Relaxed structures from a DFT study of these cases:
- a Si dangling bond (backed by two Si and one Ge, a centre of the Pb family) with added Cl near the interface of SiO2 on Si0.75Ge0.25(001) strained to Si
- a Si dangling bond (backed by two Si and one Ge, a centre of the Pb family) near the interface of SiO2 on Si0.75Ge0.25(001) strained to Si

They can include metastable forms and reference structures, such as a clean host or a free molecule. Learned potentials proposed many of the starting structures, and made any amorphous part.

A periodic cell (ClGe20H5O69Si113), relaxed in r2SCAN:
208
Lattice="10.8886 0 0 0 10.8886 0 0.5327 0.1803 30.2467" pbc="T T T"
O 2.817 8.211 0.148
O 8.326 2.724 0.239
Si 4.412 4.111 0.63
Si 1.661 7.113 0.587
Si 3.94 9.331 0.624
Si 1.29 1.293 0.706
Si 9.152 9.111 0.744
Si 7.254 1.574 0.751
Si 9.441 3.793 0.829
Si 7.457 7.39 0.753
Si 2.817 5.422 1.829
Si 5.584 8.216 1.934
Si 2.834 0.055 1.966
Si 8.323 5.538 1.963
Si 0.104 8.214 1.964
Si 5.69 2.776 2.052
Si 8.295 10.863 2.083
Si 0.046 2.621 2.167
Si 4.202 6.789 3.245
Si 4.217 1.419 3.322
Si 1.499 4.089 3.304
Si 1.473 9.574 3.339
Si 6.999 4.169 3.392
Si 9.701 6.823 3.371
Si 6.852 9.57 3.396
Si 9.606 1.298 3.508
Si 2.874 8.188 4.645
Si 2.873 2.782 4.697
Ge 5.531 5.468 4.734
Si 8.298 8.211 4.699
Ge 5.511 0.04 4.782
Si 8.311 2.778 4.775
Ge 0.143 5.429 4.751
Ge 0.119 10.848 4.827
Ge 1.504 1.431 6.135
Si 4.182 4.102 6.144
Ge 1.536 6.855 6.123
Ge 6.939 6.869 6.13
Si 4.155 9.52 6.131
Ge 6.928 1.433 6.168
Si 9.659 4.088 6.172
Si 9.609 9.505 6.179
Si 5.537 2.781 7.533
Si 2.867 5.469 7.538
Si 8.302 5.468 7.506
Si 5.548 8.22 7.525
Si 11.005 8.183 7.518
Si 2.822 10.895 7.499
Si 8.295 10.914 7.538
Si 11.012 2.766 7.558
Si 4.148 1.404 8.83
Si 9.641 1.4 8.907
Si 1.501 4.115 8.91
Si 6.94 4.12 8.869
Si 9.648 6.834 8.87
Si 4.203 6.855 8.902
Si 1.475 9.543 8.879
Si 6.926 9.562 8.894
Si 8.319 8.203 10.236
Ge 5.477 10.928 10.213
Si 2.862 2.748 10.259
Si 8.291 2.789 10.254
Ge 5.576 5.467 10.279
Ge 11.002 5.486 10.287
Si 2.848 8.227 10.267
Ge 10.992 10.885 10.292
Ge 6.815 1.474 11.598
Ge 1.526 1.379 11.695
Si 4.195 4.095 11.656
Si 9.632 4.122 11.668
Ge 1.494 6.896 11.723
Ge 6.984 6.861 11.685
Si 9.605 9.529 11.682
Si 4.171 9.578 11.671
Si 8.117 10.893 12.876
Si 11.011 2.777 12.996
Si 2.902 5.459 13.032
Si 5.575 8.258 12.999
Si 5.528 2.826 13.114
Si 8.336 5.473 13.1
Si 10.978 8.247 13.137
Si 2.889 10.91 13.14
Si 9.423 1.451 14.097
Si 4.317 6.84 14.338
Si 1.544 4.083 14.358
Si 6.909 9.552 14.423
Si 4.234 1.419 14.511
Si 6.934 4.177 14.482
Si 9.675 6.825 14.505
Si 1.585 9.476 14.508
O 10.091 0.219 14.927
Si 8.274 2.697 15.681
Si 2.898 8.023 15.727
Si 2.985 2.911 15.839
Ge 11.08 5.381 15.815
Si 8.328 8.247 15.81
Ge 5.74 5.713 15.872
Ge 5.585 10.908 15.918
Si 0.321 10.675 16.063
Si 10.063 3.532 16.898
Si 4.165 4.511 17.076
Si 4.098 9.434 17.099
Si 7.337 1.113 17.154
O 2.199 2.294 17.173
Si 1.804 6.496 17.155
Si 0.666 1.736 17.29
Si 9.493 9.654 17.256
Ge 7.049 7.097 17.486
O 8.452 10.89 17.632
O 2.966 5.466 17.7
O 5.014 3.843 18.295
H 9.705 3.839 18.3
O 1.079 7.191 18.438
Cl 2.698 10.362 18.353
O 6.835 1.92 18.483
Si 5.486 8.463 18.64
O 9.818 8.804 18.621
O 11.137 1.276 18.792
Si 6.314 3.322 19.101
O 7.541 4.389 19.137
O 9.659 6.233 19.278
Si 10.626 7.546 19.265
Si 8.054 5.918 19.386
O 6.015 9.78 19.489
O 4.83 7.448 19.759
Si 10.883 1.201 20.371
O 5.813 3.085 20.601
O 9.294 1.112 20.736
O 11.077 8.026 20.743
O 0.669 10.709 20.925
O 4.675 0.745 21.007
O 0.629 2.532 20.999
O 7.728 6.271 20.951
Si 5.651 10.351 20.972
O 3.233 2.896 21.253
Si 4.571 7.609 21.358
Si 4.705 2.297 21.469
Si 10.94 9.382 21.624
O 1.576 4.903 21.666
O 3.044 7.189 21.672
O 7.029 10.816 21.655
Si 1.771 3.283 21.843
O 4.898 9.148 21.763
Si 8.593 0.181 21.873
O 9.356 9.641 21.879
O 5.527 6.64 22.22
Si 7.024 6.072 22.403
Si 2.332 6.029 22.547
O 6.998 4.514 22.86
O 5.211 2.493 22.998
O 0.803 9.163 23.031
O 8.778 0.906 23.298
O 3.485 5.219 23.346
O 1.56 2.778 23.359
O 7.728 6.934 23.581
O 1.366 6.683 23.657
Si 6.212 3.466 23.826
H 2.013 3.218 24.087
Si 0.679 8.044 24.189
O 10.033 7.717 24.483
Si 8.113 1.182 24.735
O 7.226 2.533 24.665
O 5.353 4.333 24.892
Si 3.939 5.104 24.881
Si 8.592 7.196 24.925
O 7.201 10.785 25.157
O 1.361 8.584 25.532
O 2.763 4.205 25.555
O 4.071 6.562 25.551
O 8.722 5.792 25.739
O 9.335 1.427 25.765
O 7.961 8.342 25.893
O 5.445 8.824 25.949
H 2.832 10.577 26.067
Si 6.895 9.538 26.154
O 0.767 2.7 26.4
Si 4.553 7.654 26.649
Si 2.152 9.423 26.664
Si 10.167 2.236 26.88
Si 2.046 3.572 26.857
O 9.36 3.606 27.225
Si 8.977 5.185 27.219
O 3.258 8.39 27.288
O 3.128 2.619 27.581
O 5.303 4.156 27.651
O 6.939 10.168 27.655
O 1.649 4.793 27.829
O 5.415 6.835 27.761
O 1.108 9.962 27.781
O 10.196 6.035 27.9
O 5.389 1.449 27.952
O 10.367 1.198 28.115
O 7.618 5.367 28.068
Si 4.585 2.82 28.246
Si 6.034 5.449 28.331
Si 6.167 0.237 28.71
Si 0.587 5.552 28.778
Si 11.041 10.774 28.802
O 9.929 9.757 29.412
O 1.377 6.765 29.499
O 5.106 10.214 29.53
H 7.707 7.339 29.565
O 7.23 0.95 29.69
O 4.441 3.111 29.836
O 10.914 4.487 29.847
O 5.772 5.37 29.935
H 2.342 2.428 29.971
O 0.984 0.346 30.105
